DFT results

Cu1 O1 (space group P4$_2$/mmc), -2.4% [001] uniaxial strain
functional: PBEsol
calculated bandgap energy: 0.0 eV

Ge2 Ta1 Ti1 (space group Pmmm)
functional: SG4
E$_f$: -0.4 eV/atom

CdHgZn4S6 (space group P3m1)
functional: r²SCAN-L
mean atomic volume: 22 Å^3/atom

Se3 Te1 V2 (space group P$\bar{3}$m1)
functional: rVV10
mean atomic volume: 22 Å^3/atom